Simulation summary

Al on Si's site next to Si on N's site in β-Si3N4 (space group P63/m) (on the N site with 3 Si neighbours at a mean 1.74 Å, net spin 0 μB at charge 0 and 1 μB at charge -1, in a metastable form at charge 0) was studied in DFT-r2SCAN (remark: one charge is never the lowest (negative U); the pair isn't bound at some charges), where its mass-weighted displacement ΔQ between the charge states (0/-1) equals 2.36 amu^½ Å and its largest displacement of an atom between the charge states (0/-1) equals 0.27 Å.
Within r2SCAN with HSE06 band edges, Bi on Ga's site in Ga3AlP4 (space group P-43m) (an ordered alloy, in the growth that favours it most, with chemical potentials relative to the elements of 0 eV for Bi and -1.05 eV for Ga) (remark: not checked against measurements) is found to have a formation energy with Fermi level at valence band top (charge +2) of 0.47 eV, a formation energy with Fermi level at valence band top (charge +1) of 0.94 eV, a formation energy with Fermi level at valence band top (charge 0) of 2.02 eV and a formation energy with Fermi level in mid gap of 2.02 eV.
polar Pca2₁ orthorhombic ZrO2 ((101) film at 0% biaxial strain, lowest unconstrained path found for polarization reversal in 32 formula units) was studied in r2SCAN+rVV10 (remark: not checked against measurements; its saddle is one of uniform reversal), where its switching barrier equals 43.5 meV per formula unit.
C migration by the vacancy mechanism in Si2N2O (space group Cmc21) (path: the lowest for long-range travel along one line, on N's site, paired with a vacancy of N, charge 0) was studied in DFT-r2SCAN (remark: a rival form or path lies close; not checked against measurements), where its migration volume (positive if pressure raises the barrier) equals 6.3 Å³, its slope of the migration barrier with tensile biaxial strain in the (001) plane equals -124 meV/% and its slope of the migration barrier with tensile strain under uniaxial stress along [100] equals -72 meV/%.
gaseous CH2FI (name: fluoroiodomethane) was studied in ωB97M-V//ωB97X-D3(BJ), where its I 5p share of the extra electron's orbital in the fragmented anion equals 97 % and its root-mean-square radius of the extra electron's orbital in the fragmented anion equals 1.6 Å.
A Ga atom (neighbours O at 1.85, 1.85 and 1.90 Å; nearest metal Ga at 3.03 Å; 2.02 Å from the defect) with the most spin in its sphere at an O vacancy holding one H (charge 0; as H on metal; the missing O was bonded to 2 In, 1 Ga and 1 Zn; nearest metals Zn at 1.9 Å, Ga at 2.0 Å, In at 2.5 Å, In at 3.0 Å and In at 3.6 Å) in amorphous multicomponent oxide with In, Ga and Zn cations in a mole ratio of 3:2:1 was studied in LAK on r2SCAN geometries (remark: not checked against measurements; a learned potential made the glass; it may ionize in a larger cell; the isotropic part lacks core polarization; this form is never the stable one in HSE06), where its isotropic ⁶⁹Ga hyperfine coupling equals 2732 MHz, its principal ⁶⁹Ga hyperfine value (smallest in size) equals 2662 MHz, its principal ⁶⁹Ga hyperfine value (middle in size) equals 2663 MHz and its principal ⁶⁹Ga hyperfine value (largest in size) equals 2870 MHz.
Al(Me-amd)Cl2 adsorbed on Al/Rh-terminated RhAl(110) (Me-amd: N,N'-dimethylacetamidinate) was studied in detailed balance with unit sticking on r2SCAN+rVV10//rev-vdW-DF2 (remark: the same calculation in rev-vdW-DF2 missed its lab check on binding energies), where its log10 of the desorption rate constant in s⁻¹ (200 °C) equals -1.0 and its log10 of the desorption rate constant in s⁻¹ (300 °C) equals 2.7.
Within HISS, a titanium-on-tungsten substitution (Ti_W) in 2H-tungsten(IV) selenide (net spin 0 μB at charge 0 and 1 μB at charge -1) (remark: the spin is unsure; such values missed their lab check) is found to have a vertical emission energy if radiative (electron capture at charge 0) of 1.27 eV, a vertical photoionization energy (electron release from charge -1) of 1.39 eV, a vertical emission energy if radiative (hole capture at charge -1) of 0.14 eV and a vertical photoionization energy (hole release from charge 0) of 0.26 eV.